Simulation summary

Formula  Space group  Theory  Result
Li-Ba-Ag-Al compound LiBa2Ag4Al5  Amm2  r²SCAN  reflectance (450 nm) 56 %; reflectance (550 nm) 59 %; reflectance (633 nm) 59 %; reflectance (650 nm) 58 %
Pr2Rh3Ge5  Ibam  r²SCAN  formation energy -0.86 eV/atom
Ba2Mg4Ga3Al  P-4m2  r²SCAN  field gradient Vzz (Ba) 3.06 ×10²¹ V/m²; field gradient's asymmetry (Ba) 0.28; quadrupole coupling size (Ba) 17.5 MHz; highest NQR line (Ba) 8.85 MHz; field gradient Vzz (Al) -2.64 ×10²¹ V/m²; field gradient's asymmetry (Al) 0.00
Ag-Al compound Ag5Al2  Immm  r²SCAN  unscreened plasma energy of free electrons 7.01 eV; least unscreened plasma energy over polarisations 6.57 eV; lowest plasmon 9.41 eV; plasmonic quality −ε1/ε2 at 633 nm 1.1; sunlight absorbed by an opaque piece 21 %; daylight through a 10 nm film 23 %
Ca4Te3Br2  C2/m  r2SCAN+rVV10  field gradient Vzz (Br) 4.22 ×10²¹ V/m²; field gradient's asymmetry (Br) 0.78; quadrupole coupling size (Br) 31.5 MHz; highest NQR line (Br) 17.3 MHz
K2Sc2Bi2S (potassium scandium bismuth sulfide)  I4/mmm  r2SCAN+rVV10  formation energy -1.15 eV/atom
LaY2InN (lanthanum yttrium indium nitride)  P4/mmm  r²SCAN  electrons per atom (filled shells, In 5s) 1.1; band centre from the Fermi level (filled shells, In 5s) -5.66 eV; electrons per atom (filled shells, In 5p) 2.5; band centre from the Fermi level (filled shells, In 5p) -1.60 eV; electrons per atom (filled shells, N 2p) 4.1; band centre from the Fermi level (filled shells, N 2p) -3.66 eV
La3AuSnS7  P63  r²SCAN  distance to the next valence band 0.00 eV
VF3·2H2O  P21/c  HSE06  computed least direct gap 3.60 eV
YbAlPO  Pmc21  HSE06  computed least direct gap 1.60 eV; computed band gap with spin-orbit coupling 1.07 eV; computed least direct gap with spin-orbit coupling 1.12 eV
ordered K0.5Na0.5AlH4  R-3m  HSE06  computed least direct gap 6.36 eV; computed band gap with spin-orbit coupling 5.93 eV
Ba6N3Br2Cl  P-3m1  r2SCAN with spin–orbit coupling  valence spin splitting 0.00 meV; valence spin splitting coefficient α 0.00 eV Å; conduction spin splitting 0.00 meV; conduction spin splitting coefficient α 0.00 eV Å
Mg3Si2 (magnesium silicide)  P43212  r²SCAN  field gradient Vzz (Si) 1.61 ×10²¹ V/m²; field gradient's asymmetry (Si) 0.69
CsCuPuTe3 (cesium copper plutonium telluride)  Cmcm  r2SCAN+rVV10  net magnetic moment 0.00 μB/atom
RbAmGeS4  P21  r2SCAN+rVV10 shifted to the HSE06 gap  refractive index at 589 nm (perpendicular to the ab plane) 2.25; refractive index at 589 nm (along b) 2.48; refractive index at 589 nm (along a) 2.61
RbNF6  R-3  r²SCAN  field gradient Vzz (Rb) -2.96 ×10²¹ V/m²; field gradient's asymmetry (Rb) 0.00; quadrupole coupling size (Rb) 9.57 MHz; highest NQR line (Rb) 4.78 MHz; field gradient Vzz (N) 0.00 ×10²¹ V/m²; field gradient Vzz (F) 38.4 ×10²¹ V/m²